DFT results

Calculations on Y2AuSn3 (Fmmm, #69) with r2SCAN meta-GGA yield an average QTAIM charge of Y of 1.63 e, an average QTAIM charge of Au of -1.26 e and an average QTAIM charge of Sn of -0.66 e.